Calculated properties

r2SCAN+rVV10 gives a surface Si atom (bonded to 3 N, and to C of the adsorbate; 0.3 Å below the adsorbate-free surface's top heavy atom) beside intact adsorbed acetylacetone (enol) on bare (0001) face of beta-Si3N4 (coverage 0.67 per nm²) (remark: the surface is metastable, as it has a lower form; at best metastable, as a reacted form is lower) a shortest bond length Si-N of 1.63 Å, a longest bond length Si-N of 1.83 Å and a bond length Si-C (to the adsorbate) of 2.00 Å.